Calculated properties

compound & system & method & remark & weakening of adsorption relative to the clean surface (positive if weaker) [eV] \\
\hline
chd adsorbed on Ru(0001) precovered with 1.9 C6H6 per nm² & 1.59 nm² cell, chd: 1,3-cyclohexadiene & rev-vdW-DF2 & this method missed its lab check on clean surfaces; the clean surface's cell may differ in width & 0.68 \\
MoCl4 adsorbed on Mo(110) precovered with 14.3 Zn per nm² & 1.12 nm² cell & optB88-vdW//rev-vdW-DF2 & the same calculation in rev-vdW-DF2 missed its lab check on clean surfaces; an adsorbed state may be short-lived; it may split as it lands & 3.40 \\